Computed values

Formula & Symmetry & Method & Remark & Formation energy [eV atom⁻¹] \\
\hline
TiHf3C4 & #47 & DFT (PBEsol) & - & -0.95 \\
SnGe3 & #8 & DFT-LDA & - & 0.04 \\
RuGe2 & I4/mcm & GAM & - & -0.16 \\
MnTlSn & I4mm & r2SCAN meta-GGA & doubtful: it relaxed to a cell whose proportions differ from the given one's by over 8% & 0.21 \\